Calculated properties

Calculations on Fe7ZnSi4O16 (#8) with r2SCAN+U yield a volume per atom of 11.0 A^3/atom. With hybrid DFT (HSE06), we obtain for Sr4SiSe2 (#122) a computed minimum vertical gap between the valence and conduction bands of 1.43 eV and a computed band gap in the presence of spin-orbit coupling of 1.42 eV. Calculations on CuNi2MgLi2As3 (#38) with DFT (r2SCAN) yield a modulus of rigidity of 48 GPa and a Young's modulus (Y) of 123 GPa. Calculations on Mo6LiNaK2Se8 (#2) with DFT (r2SCAN) yield a volume per atom of 22.4 A^3/atom. With r2SCAN+rVV10, we obtain for MoSn10Pb4KTe16 (#123) a formation energy of -0.35 eV/atom. With DFT (r2SCAN), we obtain for AlCa4Si3 (#2) a modulus of rigidity of 40 GPa and a Young's modulus (Y) of 95 GPa. Calculations on Al4GaN5 (10-10) (#186) with r2SCAN+rVV10 yield a γ_surf of 2.49 J m⁻². With hybrid DFT (HSE06), we obtain for Na3Y3HgO7 (R3) a formation energy of -2.48 eV/atom. Calculations on BiNi6Sb5 (#189) with DFT (r2SCAN) yield a modulus of rigidity of 57 GPa and a Young's modulus (Y) of 148 GPa. With r2SCAN+rVV10, we obtain for MgBi4S7 (#12) a compression modulus of 46 GPa. With DFT (r2SCAN), we obtain for the (211) surface of LuNi (Pnma) (no spin) a work function Φ of 3.47 eV. With DFT (r2SCAN), we obtain for HfScSi2 (#38) a calculated density of 6.68 g/cm3, a signed distance to the hull of all other phases (positive above) of 17 meV atom⁻¹, an atomization energy per atom of 5.80 eV/atom and a density of states at the Fermi energy of 0.37 per eV per atom.